Calculated properties

Compound	Space group	System	Theory	Calculated largest gap near E<sub>F</sub> [eV]	Calculated ε(lowest unoccupied) − ε(highest occupied) [eV]
Ga4Al3P7	Imm2	Sn substituting for Ga (site 1 of 2), 1 in 8	HSE06	1.932	0.000
Y3Sc2GaN6	Cm	neutral Ga-on-Sc antisite (site 1 of 2), 36-atom cell	PBEsol	0.778	0.778